1. KInP2 in P-421m: r2SCAN+rVV10 cell volume per atom 29.7 Å³/atom
2. Cs2FeSbSe4 in C2/m: r2SCAN+rVV10 cell volume per atom 37.4 Å³/atom
3. TiHgB in P63/mmc: r²SCAN cell volume per atom 14.2 Å³/atom
4. (SeCl3)(SO3Cl) in P-3: r²SCAN cell volume per atom 23.8 Å³/atom
5. Bi6O13 in Imm2: r2SCAN+D4 cell volume per atom 16.5 Å³/atom
6. LuOsB4 in Pbam: r²SCAN cell volume per atom 9.9 Å³/atom
7. CaZrNb2N4 in Pnnm: r²SCAN cell volume per atom 11.5 Å³/atom
8. LiLaO in P4/nmm: vdW-DF3-opt2 cell volume per atom 17.3 Å³/atom